Calculated properties

Q: What does hybrid DFT (HSE06) give for Ti2Ta2O9 in C2/c, no. 15?
A: The calculated band gap is 3.94 eV.

Q: What does PBE0 give for Sr16YHf7O32 in Pm, no. 6?
A: The calculated band gap is 2.53 eV.

Task: estimate the hybrid DFT (HSE06) result for CsMgScSe2S in P2_1/m, no. 11.
Answer: calculated band gap 2.80 eV

Q: What does hybrid DFT (HSE06) give for chromium(III) arsenate (CrAsO4) in I4_1md, no. 109?
A: The calculated band gap is 2.32 eV.

Q: What does r2SCAN+rVV10 give for GaAlTe2 in P-1?
A: The calculated band gap is 1.63 eV.

Task: estimate the r2SCAN+rVV10 result for NaSr6Ni8Ir2Zn3Si2 in P21/m.
Answer: calculated band gap 0.00 eV

Task: estimate the DFT (r2SCAN) result for WPt3 in I4/mmm, no. 139.
Answer: calculated band gap 0.00 eV

Task: estimate the an optimally tuned hybrid with spin-orbit coupling result for chalcopyrite InAlAs2 in I-42d.
Answer: calculated band gap 1.60 eV

Q: What does hybrid DFT (HSE06) give for TaBr3Cl in C2/m, no. 12?
A: The calculated band gap is 2.07 eV.

Q: What does rev-vdW-DF2 give for Sn2TeBr2 in R-3m?
A: The calculated band gap is 1.14 eV.

Q: What does hybrid DFT (HSE06) give for Na3AuO3 in P42/mnm?
A: The calculated band gap is 3.62 eV.

Task: estimate the hybrid DFT (HSE06) result for Na2LiGe3Se2S4 in P-1, no. 2.
Answer: calculated band gap 2.67 eV

Q: What does hybrid DFT (HSE06) give for Al2GeSe in Pna2_1, no. 33?
A: The calculated band gap is 1.96 eV.

Q: What does hybrid DFT (HSE06) give for Er6PtBr10 in P-1, no. 2 (remark: 4f levels left out)?
A: The calculated band gap is 1.25 eV.

Q: What does hybrid DFT (HSE06) give for LiAsO3 in R3c?
A: The calculated band gap is 3.53 eV.

Task: estimate the hybrid DFT (HSE06) result for Ag2BeGeSe4 in I-4, no. 82.
Answer: calculated band gap 1.69 eV